Computed values

PBEsol (partly with r2SCAN force constants) + T-matrix and Boltzmann transport run on cubic diamond (carbon), N_i, defects of charge +1, ignoring scattering from mobile carriers (remark: the same calculation in r2SCAN missed its lab check on dopants that give free carriers; rough, as it's largely extrapolated to long waves; from a small supercell, whose images affect the defect strongly; the force constants are rough) finished: lattice part of the thermal conductivity at 300 K with 1 × 10²¹ defects per cm³ = 233 W/mK
HSE06 (partly with r2SCAN force constants) + T-matrix and Boltzmann transport run on 4H-silicon carbide, Li_C, polytype 4H, site C(k), defect charge +3, Li relaxed off-site (akin to interstitial + adjacent vacancy), scattering by free carriers excluded, direction-averaged (remark: the same calculation in r2SCAN missed its lab check on dopants that give free carriers; the defect's scattering is probably a little low; rough, as it's largely extrapolated to long waves; from a small supercell, whose images affect the defect strongly) finished: lattice part of the thermal conductivity at 300 K with 1 × 10²¹ defects per cm³ = 68.9 W/mK